Simulation summary

H-terminated Si0.5Ge0.5(100)-(2×1), one H per dimer atom, with added O at 6.5 nm⁻², recoil ejection of SiO from the surface, kick along the outward normal to the group SiO as a whole with ligands that it shared with its neighbours, which has 2 Si-Si, 1 Si-Ge and 1 O-Si bonds to the surface and whose Si lies 3.56 Å below the highest atom, 1.22 nm² cell at 0 K, one trajectory after a recoil of 11.18 eV by r2SCAN molecular dynamics → vertical displacement of SiO at 88.03 fs 3.53 Å, vertical displacement of SiO at 106.03 fs 4.03 Å, vertical displacement of SiO at 125.53 fs 4.51 Å, vertical displacement of SiO at 148.03 fs 5.01 Å, vertical displacement of SiO at 172.03 fs 5.53 Å